| Formula | Space group | Case | Method | Remark | γ$_{surf}$ [J/m2] |
|---|---|---|---|---|---|
| ScAgGa(10$\bar{1}$0) slab | P$\bar{6}$2m, hexagonal | 12.8 Å film | r2SCAN meta-GGA | - | 1.45 |
| LaAg$_2$Sn$_2$(1 0 0) slab | I4/mmm, tetragonal | 4.5 Å film | DFT (PBEsol) | - | 1.00 |
| Fe$_2$Pd$_8$Al(0 0 1) slab | C2/m, monoclinic | 17.4 Å film | r2SCAN meta-GGA | - | 1.84 |
| ordered In$_{0.2}$Ga$_{0.4}$Al$_{0.4}$Sb(0 1 0) slab | Cm, monoclinic | 8.8 Å film | r2SCAN meta-GGA | - | 0.55 |
| Ir2Pt | P-3m1 | (0001) surface, 13.4 Å film | OFR2 | - | 2.81 |
| CaCu$_4$P$_2$(0 0 1) slab | P4$_2$/mnm, tetragonal | 3.7 Å film | DFT (PBEsol) | - | 1.21 |
| Na$_2$Li$_2$SrP$_2$(11$\bar{2}$0) slab | R$\bar{3}$m, rhombohedral | 8.8 Å film | HSE12s | doubtful: it includes the strain energy of another functional's geometry | 0.70 |
| ordered In$_{0.6}$Al$_{0.4}$P$_{0.6}$Sb$_{0.4}$(11$\bar{2}$0) slab | R3m, rhombohedral | 8.4 Å film | DFT (PBEsol) | - | 0.52 |
| YGeBi | Cmcm | (001) surface, 10.4 Å film | SevenNet-0 (machine-learned potential) | - | 0.44 |
| TaNb$_2$W$_2$Mo(0 1 0) slab | Amm2, orthorhombic | 9.0 Å film | r2SCAN+SOC | - | 2.88 |
| Nb$_2$V$_3$Mo$_2$(0001) slab | R$\bar{3}$m, rhombohedral | 12.5 Å film | DFT (PBEsol) | - | 3.06 |
| CaY$_2$Ag$_6$(10$\bar{1}$0) slab | P6/mmm, hexagonal | 14.0 Å film | PET-OMat-S (machine-learned potential) | - | 0.85 |